Computed values

Calculations on Pd substituting for Y in M-YTaO4 [C2/c] (1 in 4) with GAM yield a calculated occupied-unoccupied gap of 0.554 eV. Calculations on the (111) cubic cesium thorium chloride Cs2ThCl6 surface [Fm-3m] (6.2 Å film) with r²SCAN+rVV10 yield an IP of 7.4 eV. With GGA-PBEsol, we obtain for the (100) tetragonal Zr-Pd compound ZrPd3 surface [I4/mmm] (5.9 Å film) a WF of 4.3 eV. Calculations on a neutral vanadium vacancy in cubic potassium vanadium chloride KVCl6 [F-43m] (32-atom cell) with GGA-PBEsol yield a total magnetization of the cell of 1 μ_B and a largest atomic spin magnetic moment of 0.370 μ_B. With HSE, we obtain for orthorhombic Ba2Sn2S3O3 [Fmmm] (remark: doubtful: it includes the strain energy of another functional's geometry) an E_f of -1.5 eV/atom. Calculations on Fe substituting for Ir in IrCo6 [P-6m2] (16.7% Fe) with GGA-PBEsol yield a DOS within ~0.4 eV of EF of 1.094 states/eV per atom, a spin polarisation in the vicinity of the Fermi level of -27.74 % and a largest atomic spin magnetic moment of 2.136 μ_B. With r²SCAN, we obtain for the (010) surface of Al5PAsSb3 [Imm2] (6.3 Å film) a CBM depth below vacuum of 4.9 eV. Calculations on neutral hydrogen in an interstitial position in triclinic Ba-Pd-Sn compound Ba3PdSn3 [P-1] (28-atom cell, from the pure elements) with PET-OMAD-S (machine-learned potential) yield a defect formation enthalpy ΔHf of -0.3 eV. With SevenNet-l3i5 (machine-learned potential), we obtain for orthorhombic Ta-Ru-Co-Ni compound Ta2RuCo2Ni3 [Amm2] a K0 of 225 GPa. Calculations on a neutral carbon self-interstitial in triclinic Y5CS5 [P-1] (33-atom cell) with r²SCAN-L yield a DOS within ~0.4 eV of EF of 0.150 states/eV per atom. With vdW-DF2, we obtain for substitutional manganese on the iron site (next to 6 Al and 2 Ga) in orthorhombic Fe-Ga-Al compound Fe4GaAl3 [Pmmm] (1 in 16) (remark: doubtful: it includes the strain energy of another functional's geometry) a substitution energy E_sub of 0.0 eV. With r²SCAN, we obtain for Al substituting for Si in CuInSiSe4 [I-4] (1 in 5) a length of lattice vector a of 5.817 angstrom, a cell length c of 10.45 angstrom, an average distance from the impurity site to the 4 nearest atoms of 2.392 angstrom and a relative variation of the volume per atom of 0.237 %. With GGA-PBEsol, we obtain for a neutral hafnium-on-palladium antisite defect in tetragonal Sr-Hf-Pd compound SrHfPd2 [P4/mmm] (32-atom cell) a DOS within ~0.4 eV of EF of 0.705 states/eV per atom. Calculations on the (11-20) rhombohedral beryllium zinc selenide BeZn3Se4 surface [R3m] (5.8 Å film) with r²SCAN+rVV10 yield a CBM depth below vacuum of 3.6 eV. Calculations on KAgRuCl6 [P312] with PBEsol+DMFT yield a long-time d-shell moment in the paramagnet (maximum over sites) of 1.759 μ_B and an instantaneous d-shell moment (maximum over sites) of 2.132 μ_B. As measured, Cr (bcc, Im-3m) has a mean surface energy of 2.2 J/m². With HSE, we obtain for the (311) bcc chromium metal surface (6.4 Å film) (remark: doubtful: it includes the strain energy of another functional's geometry) a surface energy per unit area of 4.1 J m⁻². With HSE12s, we obtain for a (10-10) film of Ti4Nb3Pt2 (about 8 Å thick (on the ordered crystal's own axes)) a calculated energy gap of 0.0 eV. Calculations on a (110) film of Mn2FeGa (about 8 Å thick) with GGA-PBEsol (remark: doubtful) yield a WF of 4.7 eV. With r²SCAN, we obtain for triclinic gold bismuth sulfide Au5BiS4 [P-1] an E_f of -0.1 eV/atom. Calculations on the (101) tetragonal Zr-Ni-Ga compound Zr4NiGa surface [P4/mcc] (8.2 Å film) with GGA-PBEsol yield a DOS within ~0.2 eV of EF of 1.086 states/eV per atom. With r²SCAN, we obtain for hexagonal V4AuC2S [P-6m2] a length of lattice vector a of 3.042 angstrom, a cell length c of 11.79 angstrom, a theoretical density of 8.031 g/cc, an average nearest-neighbor distance of 2.171 angstrom and a minimum nearest-neighbour distance of 2.002 angstrom. Calculations on the (10-10) rhombohedral Fe-Pt-Ni compound Fe2PtNi surface [R-3m] (4.5 Å film) with HSE yield a calculated energy gap of 0.0 eV. With GGA-PBEsol, we obtain for tetragonal La-Au-Ga compound LaAuGa6 [P4/mmm] a DOS within ~0.4 eV of EF of 0.279 states/eV per atom. Calculations on orthorhombic Fe-Ga compound Fe5Ga3 [Cmmm] with PBEsol+DMFT yield a long-time d-shell moment in the paramagnet (maximum over sites) of 1.889 μ_B and an instantaneous d-shell moment (maximum over sites) of 2.388 μ_B. Calculations on monoclinic Sr-Pt-Zn compound Sr2PtZn [P21/m] with HSE yield a calculated energy gap of 0.0 eV. With LDA, we obtain for the (0001) rhombohedral magnesium chromium oxide MgCrO3 surface [R-3] (9.1 Å film) a WF of 6.4 eV. With mBJ, we obtain for Ni2GeO4 [Fd-3m] a calculated largest eigenvalue gap in the neighborhood of the Fermi level of 3.642 eV and a calculated occupied-unoccupied gap of 3.642 eV. With rVV10, we obtain for Au substituting for Ta in TaS2 [R-3m] (1 in 8) a substitution energy E_sub of 4.1 eV. Calculations on Ir3RhAl6 [P3m1] with optB88-vdW yield a DOS within ~0.4 eV of EF of 0.470 states/eV per atom. Calculations on the (101) tetragonal iron cobalt nitride Fe6Co2N surface [I4/mmm] (16.5 Å film) with MACE-MPA-0 (machine-learned potential) yield a surface energy per unit area of 2.5 J m⁻². With HSEsol, we obtain for the (010) surface of BeZnSe2 [Pmn21] (7.6 Å film) an IP of 6.3 eV. With LDA, we obtain for substitutional iron on the vanadium site (site 1 of 3) in trigonal tantalum vanadium gallium carbide TaV3Ga2C2 [P3m1] (16.7% Fe) a DOS within ~0.4 eV of EF of 0.569 states/eV per atom, a spin polarisation in the vicinity of the Fermi level of -11.81 % and a largest atomic spin magnetic moment of 1.482 μ_B.